We ran r²SCAN+rVV10 on iodine substituting for selenium in ordered Cd0.5Hg0.5C2N2Se2 (P1, No. 1) (1 in 8) and found that its net spin moment of the cell is 1 μB and its largest spin moment on one atom is 0.278 μB. When Co2Ge2Ru4Si (Amm2, No. 38) is calculated with DFT (r2SCAN) (remark: doubtful: the cell and its end members may not have kept one structure), the energy of mixing from Ru6Ge2Si and Co6Ge2Si in the P-62m structure is -58.19 meV/atom.